## AuInMg2S4 (space group I-42m, no. 121)
r²SCAN results
remark: signs depend on the cell's orientation
d14 (SHG): 1.14 pm/V

## Ag2CdI4 (space group I-42m)
r²SCAN results
remark: signs depend on the cell's orientation
d14 (SHG): -9.71 pm/V

## Ag3AlGa2Se6 (space group I-4, no. 82)
r²SCAN results
remark: signs depend on the cell's orientation
d14 (SHG): -32.6 pm/V
d31 (SHG): 5.95 pm/V

## huntite-type B4Ga3O12Y
r²SCAN results
remark: signs depend on the cell's orientation
d11 (SHG): 2.05 pm/V

## Cs2LiO4V (space group Cmc2_1, no. 36)
r²SCAN results
remark: signs depend on the cell's orientation
d31 (SHG): 2.94 pm/V
d33 (SHG): -2.06 pm/V
d32 (SHG): -0.75 pm/V

## wurtzite-stannite CdCu2GeS4
r²SCAN results
remark: signs depend on the cell's orientation
d33 (SHG): 33.7 pm/V
d32 (SHG): -16.3 pm/V
d31 (SHG): -4.35 pm/V

## As2BiS4 (space group P1, no. 1)
r²SCAN results
remark: signs depend on the cell's orientation
d33 (SHG): 104 pm/V
d23 (SHG): -39.0 pm/V
d32 (SHG): 28.7 pm/V
d22 (SHG): 26.2 pm/V
d12 (SHG): -18.6 pm/V
d31 (SHG): 18.5 pm/V

## Al2Mg2N4Sr (space group Cm, no. 8)
r²SCAN results
remark: signs depend on the cell's orientation
d12 (SHG): -5.33 pm/V
d11 (SHG): 3.28 pm/V
d13 (SHG): 3.21 pm/V
d31 (SHG): -2.08 pm/V
d33 (SHG): -1.09 pm/V
d32 (SHG): 0.03 pm/V

## BaO2Zn (space group Pna2_1, no. 33)
r²SCAN results
remark: signs depend on the cell's orientation
d33 (SHG): 6.63 pm/V
d31 (SHG): -5.38 pm/V
d32 (SHG): -3.30 pm/V

## monoclinic Al2O4Sr
r²SCAN results
remark: signs depend on the cell's orientation
d23 (SHG): -0.24 pm/V
d16 (SHG): 0.04 pm/V
d22 (SHG): 0.03 pm/V
d14 (SHG): 0.03 pm/V

## Al6Cd4O12Te (space group I-43m, no. 217)
r²SCAN results
remark: signs depend on the cell's orientation
d14 (SHG): -1.00 pm/V

## defect chalcopyrite Al2HgS4
r²SCAN results
remark: signs depend on the cell's orientation
d14 (SHG): 14.8 pm/V
d31 (SHG): -4.05 pm/V